At the MS-B86bl level, Pd7In (I4/mmm) shows an electronic DOS in a window of about ±0.2 eV centered on the Fermi energy of 1.244 states/eV per atom.
According to PBEsol, SrAuZnAs2 (No. 119) has an electronic DOS in a window of about ±0.2 eV centered on the Fermi energy of 0.322 states/eV per atom.
According to SCAN+rVV10, Nb2Co (No. 164) (fixed Nb2Ru cell) has an electronic DOS in a window of about ±0.2 eV centered on the Fermi energy of 0.774 states/eV per atom, a spin polarization P close to the Fermi level of 22.63 % and a maximum spin magnetic moment on a single atom of 1.685 Bohr magnetons.
At the PBEsol+SOC level, CsKUBr6 (No. 216) (remark: doubtful) shows an electronic DOS in a window of about ±0.2 eV centered on the Fermi energy of 0.705 states/eV per atom.